Calculated properties

Formula	Space group	Functional	Computed VBM–CBM gap [eV]
monoclinic Li4Sr4AsP3	Pm	HSE06	1.83